Calculated properties

ZnSiN2(100) [Pna2_1]/MgV2O6(001) [C2/m]; r2SCAN+rVV10; work per unit area to separate the interface into two free surfaces 1.28 J m⁻²; shortest interfacial contact distance 1.66 Å; interfacial dipole energy 0.17 eV
C2/m TaTe2(20-1) on I4/mcm Cr5B3(112); r2SCAN+rVV10; work per unit area to separate the interface into two free surfaces 2.25 J m⁻²; shortest interfacial contact distance 2.50 Å; ΔΦ (TaTe2 relative to Cr5B3) 1.04 eV
Pnma Ni2Si(100) on P21 HfZrO4(001) [ferroelectric hafnia (100)]; r2SCAN+rVV10 (remark: this method failed a lab check: work of separation); work per unit area to separate the interface into two free surfaces 1.81 J m⁻²
LaLuO3(001) [Pnma]/LiZnN(110) [F-43m]; r2SCAN+rVV10; work per unit area to separate the interface into two free surfaces 1.97 J m⁻²; shortest interfacial contact distance 1.81 Å; interfacial dipole energy -0.48 eV
Ga(010) in contact with BN(110) (zinc blende structure); r2SCAN+rVV10 (remark: this method failed its lab check); reversible work per unit area to separate the interface into two free surfaces 0.79 J m⁻²; adhesion work (no more than twice the surface energy of the metal) 0.79 J m⁻²; Young–Dupré contact angle 114 ° [observed: Ga on BN (cubic): work of adhesion 0.225 J/m² (1373 K, liquid metal, wetting angle)]
I41/amd TbPO4(100) on P63/mmc InSe(0001); r2SCAN+rVV10; work per unit area to separate the interface into two free surfaces 0.30 J m⁻²; shortest interfacial contact distance 3.06 Å; interfacial dipole energy -0.02 eV
TaB2(10-11) [P6/mmm]/HfB2(10-11) [P6/mmm]; r2SCAN+rVV10; work per unit area to separate the interface into two free surfaces 5.58 J m⁻²; shortest interfacial contact distance 1.80 Å; ΔΦ (TaB2 relative to HfB2) 0.17 eV
W(110) in contact with MgSiN2(010) (β-NaFeO2 structure); r2SCAN+rVV10 (remark: this method failed its lab check); reversible work per unit area to separate the interface into two free surfaces 2.46 J m⁻²; adhesion work (no more than twice the surface energy of the metal) 2.46 J m⁻²; Young–Dupré contact angle 112 °
Ni(001) on SrO-ended SrTiO3(001) (cubic perovskite structure); r2SCAN+rVV10 (remark: this method failed a lab check: a work of adhesion's change between two substrates); reversible work per unit area to separate the interface into two free surfaces 1.13 J m⁻²; adhesion work (no more than twice the surface energy of the metal) 1.13 J m⁻²; Young–Dupré contact angle 128 °
TiAl(101) in contact with Ta2C(01−12) (anti-CdI2 structure); r2SCAN+rVV10; reversible work per unit area to separate the interface into two free surfaces 3.50 J m⁻²; adhesion work (no more than twice the surface energy of the metal) 3.50 J m⁻²; Young–Dupré contact angle 45 °; equilibrium interfacial distance d0 1.96 Å
LaMg(100) [Pm-3m]/SrMg2Sb2(0001) [P-3m1]; r2SCAN+rVV10 (remark: this method failed a lab check: work of separation); work per unit area to separate the interface into two free surfaces 1.32 J m⁻²
YFeO3(100) [Pnma]/ZnTiO3(10-14) [R-3]; r2SCAN+rVV10; work per unit area to separate the interface into two free surfaces 1.98 J m⁻²; shortest interfacial contact distance 1.96 Å; interfacial dipole energy -0.78 eV
Fe(110) in contact with YF3(111) (β-YF3 structure); r2SCAN+rVV10 (remark: this method failed a lab check: a work of adhesion's change between two substrates); reversible work per unit area to separate the interface into two free surfaces 0.84 J m⁻²; adhesion work (no more than twice the surface energy of the metal) 0.84 J m⁻²; Young–Dupré contact angle 135 °
Ag(111) [Fm-3m]/HfS2(0001) [P-3m1]; r2SCAN+rVV10 (remark: this method failed a lab check: work of separation); work per unit area to separate the interface into two free surfaces 0.68 J m⁻²
F-43m ZnTe(110) on P4mm PbTiO3(100); r2SCAN+rVV10; work per unit area to separate the interface into two free surfaces 0.44 J m⁻²; shortest interfacial contact distance 2.00 Å; interfacial dipole energy 0.58 eV
PaN(110) [Fm-3m]/GeTe(11-20) [R3m]; r2SCAN+rVV10 (remark: this method failed a lab check: work of separation); work per unit area to separate the interface into two free surfaces 1.91 J m⁻²